r2SCAN run on amorphous InGaZnO4 of low density (5.53 g/cm³), O atom (bonded to 1 Ga and 3 Zn; 3.87 Å from the defect) at an O vacancy holding two H (charge 0; as two H on metals; the missing O was bonded to 4 In; nearest metals In at 2.1 Å, In at 2.3 Å, In at 2.3 Å, In at 2.5 Å and Zn at 3.5 Å) (remark: not checked against measurements; a learned potential made the glass; the structure isn't a minimum in HSE06; with the core hole its sign may differ) finished: initial-state chemical shift of the O 1s binding energy from its mean in the defect-free film = 0.05 eV, initial-state O 1s core-level binding energy shift relative to the same atom in the defect-free structure = -0.14 eV